First-principles data

At the r²SCAN+U level, CuMnCrO₄ (P4₁22) shows a largest atomic magnetic moment of 3.13 μB, a magnetisation μ_0M of 0.97 T and an energy of the lowest non-ferromagnetic order relative to the ferromagnetic state of 23 meV per magnetic atom.

At the DFT-r2SCAN level, BaBe₄O₅ (Fmm2) shows an atomic volume of 11.3 A^3/atom.